Q: What does DFT (PBEsol) give for Ba5Bi2O2 [C2/m]?
A: The lowest q = 0 optical phonon frequency ν_opt (minus sign if imaginary) is 34.71 cm^-1.

Q: What does PET-OMAD-S (machine-learned potential) give for LiSrBi [P4/nmm]?
A: The lowest q = 0 optical phonon frequency ν_opt (minus sign if imaginary) is 55.38 cm^-1.

Task: estimate the DFT (PBEsol) result for tetragonal Pt₂Ti₂Mg [#127].
Answer: lowest q = 0 optical phonon frequency ν_opt (minus sign if imaginary) 69.94 cm^-1

Task: estimate the DFT (PBEsol) result for tetragonal CaRb₂Cl₂I₂ [#139].
Answer: lowest q = 0 optical phonon frequency ν_opt (minus sign if imaginary) 30.59 cm^-1

Q: What does DFT (PBEsol) give for monoclinic GaCa₂GeAs [#11]?
A: The lowest q = 0 optical phonon frequency ν_opt (minus sign if imaginary) is 43.07 cm^-1.

Q: What does DFT (PBEsol) give for TiCoGe [Pnma]?
A: The lowest q = 0 optical phonon frequency ν_opt (minus sign if imaginary) is 88.18 cm^-1.

Q: What does SevenNet-0 (machine-learned potential) give for tetragonal SnMoTi [#139]?
A: The lowest q = 0 optical phonon frequency ν_opt (minus sign if imaginary) is 42.92 cm^-1.

Q: What does DFT (PBEsol) give for hexagonal CaSrGe [#189]?
A: The lowest q = 0 optical phonon frequency ν_opt (minus sign if imaginary) is 74.28 cm^-1.

Q: What does DFT (PBEsol) give for BaSr2CrF8 [P-1]?
A: The lowest q = 0 optical phonon frequency ν_opt (minus sign if imaginary) is 76.21 cm^-1.

Task: estimate the MACE-MPA-0 (machine-learned potential) result for tetragonal Ca₂SrBaSb₂O [#107].
Answer: lowest q = 0 optical phonon frequency ν_opt (minus sign if imaginary) 59.73 cm^-1

Q: What does r2SCAN meta-GGA give for monoclinic AuSr₂N [#11]?
A: The lowest q = 0 optical phonon frequency ν_opt (minus sign if imaginary) is 31.79 cm^-1.

Q: What does MACE-MPA-0 (machine-learned potential) give for TiCrMnAl [F-43m]?
A: The lowest q = 0 optical phonon frequency ν_opt (minus sign if imaginary) is 201.9 cm^-1.

Task: estimate the DFT (PBEsol) result for hexagonal Ni₅Mo [#189].
Answer: lowest q = 0 optical phonon frequency ν_opt (minus sign if imaginary) 151.3 cm^-1

Task: estimate the DFT (PBEsol) result for trigonal Pt₂ScLaGe₂ [#164].
Answer: lowest q = 0 optical phonon frequency ν_opt (minus sign if imaginary) 55.37 cm^-1

Task: estimate the DFT (PBEsol) result for orthorhombic Al₂IrHf [#63].
Answer: lowest q = 0 optical phonon frequency ν_opt (minus sign if imaginary) 80.00 cm^-1

Q: What does MACE-MPA-0 (machine-learned potential) give for monoclinic Zr₆C₅O [#12]?
A: The lowest q = 0 optical phonon frequency ν_opt (minus sign if imaginary) is 158.8 cm^-1.

Task: estimate the SevenNet-l3i5 (machine-learned potential) result for tetragonal BiNi₂LaAs [#129].
Answer: lowest q = 0 optical phonon frequency ν_opt (minus sign if imaginary) -26.92 cm^-1

Task: estimate the SevenNet-l3i5 (machine-learned potential) result for monoclinic Co₃CsO₆ [#12].
Answer: lowest q = 0 optical phonon frequency ν_opt (minus sign if imaginary) 31.46 cm^-1

Q: What does DFT (PBEsol) give for Mg4La2IrRh [Amm2]?
A: The lowest q = 0 optical phonon frequency ν_opt (minus sign if imaginary) is 58.37 cm^-1.

Q: What does DFT (PBEsol) give for Pt4Pd5Zn [Pmmm]?
A: The lowest q = 0 optical phonon frequency ν_opt (minus sign if imaginary) is 31.03 cm^-1.

Task: estimate the DFT (PBEsol) result for rhombohedral CrLaAs₂ [#166].
Answer: lowest q = 0 optical phonon frequency ν_opt (minus sign if imaginary) 127.8 cm^-1

Task: estimate the MACE-MPA-0 (machine-learned potential) result for hexagonal Al₃Cu₂PtZr₃ [#189].
Answer: lowest q = 0 optical phonon frequency ν_opt (minus sign if imaginary) 94.26 cm^-1

Task: estimate the DFT (PBEsol) result for tetragonal SnAg₄ [#87].
Answer: lowest q = 0 optical phonon frequency ν_opt (minus sign if imaginary) 80.70 cm^-1

Task: estimate the rVV10 result for monoclinic Nb₂PdS₄Se₂ [#12].
Answer: lowest q = 0 optical phonon frequency ν_opt (minus sign if imaginary) 73.03 cm^-1